First-principles data

## C15 HfMo2
PET-OMAD-S (machine-learned potential) results
shear modulus (VRH average): 47.05 GPa
Young's modulus (Voigt–Reuss–Hill average): 130.0 GPa
c11: 238.7 GPa
c12: 154.9 GPa
c44: 50.80 GPa
isotropic Poisson ratio (VRH): 0.382

## zincblende cadmium telluride, +2.4% uniaxial deformation along [110]
PBEsol results
shear modulus (VRH average): 14.11 GPa
Young's modulus (Voigt–Reuss–Hill average): 37.86 GPa
strain energy per atom: 2.285 meV per atom
σ_uniaxial (tensile > 0): 0.923 GPa
isotropic Poisson ratio (VRH): 0.342
lab value: unstrained CdTe (F-43m): shear modulus = 14 GPa (polycrystal, 298 K), Young's modulus = 37.3 GPa; unstrained CdTe (zincblende, F-43m): Poisson's ratio = 0.41